DFT results

Compound	System	Method	Remark	Net spin on all the Hf atoms [electrons]	Net spin on all the Mg atoms [electrons]	Net spin on all the O atoms [electrons]
m-HfO2	complex formed by Mg at the Hf position and an O vacancy (MgHf–VO), q = +1, S = 1/2, 3-fold coordinated O site with a mean Hf–O distance of 2.08 Å, approximate C1 symmetry	DD-PBE0 on HSE06 geometries	this charge is never the stable one	-0.02	0.00	1.02